First-principles data

Calculations on the S-doped Σ = 13 (510) boundary in copper with the dopant replacing the host atom at the compressed site and the expanded site vacant with r2SCAN (relaxing) yield a per-defect segregation energy of -0.44 eV, a grain boundary excess volume of 1.10 Å and a RA product of 0.5271 fΩ m². Calculations on a (10-11) grain boundary in ruthenium with sulfur occupying interstice 1 and replacing the host atom at the compressed site with r2SCAN (relaxing) yield a per-defect segregation energy of -1.25 eV, a grain boundary energy of -2.44 J/m², a grain boundary excess volume of 2.13 Å and a RA product of 1.304 fΩ m².